| formula | case | functional | remark | shortest interfacial B-O bond, adsorbate B to substrate O [Å] | largest B-Cl bond length change, adsorbed minus free molecule [Å] |
|---|---|---|---|---|---|
| BCl3 adsorbate on OCH3-modified α-cristobalite SiO2(101) (OCH3: 4.9 nm⁻²) | coverage 0.61 per nm², intact | r2SCAN+rVV10 | distant slab atoms move, so it may depend on the cell's size; at best metastable, as a reacted form is lower in r2SCAN+rVV10 | 1.57 | 0.097 |